Pb₂CdSTe₂ (P3̄m1, no. 164) was studied in MS1, where its electron effective mass m* equals 0.20 m0.
Ga3TeSeS (Cm) was studied in DFT (LDA), where its electron effective mass m* equals 0.13 m0.